First-principles data

PBE0-D3(BJ)//ωB97X-D3(BJ) predicts that gaseous CCl (name: chloromethylidyne radical) (remark: not checked against measurements) has a vertical ionization energy of 9.29 eV, a vertical electron affinity of 0.99 eV and an anion vertical detachment energy of 1.67 eV. harmonic transition-state theory on rev-vdW-DF2 predicts that the reaction CHCCHC* → 2 CHC* on Ru(0001) (remark: this method missed its lab check on barriers) has a log10 of the forward rate constant in s⁻¹ (200 °C) of 1.1, a log10 of the forward rate constant in s⁻¹ (300 °C) of 3.3, a log10 of the forward rate constant in s⁻¹ (400 °C) of 4.8 and a log10 of the backward rate constant in s⁻¹ (300 °C, per site at unit coverages) of 2.1.